Computed values

| crystal | symmetry | theory | result |
|---|---|---|---|
| orthorhombic Sc₂GaTe | Cmcm | PET-OMat-S (machine-learned potential) | bulk modulus B0 65 GPa |
| MgY3Rh8 | Cm | PBEsol | electronic density of states near the Fermi level (within about 0.4 eV) 0.788 states/eV per atom |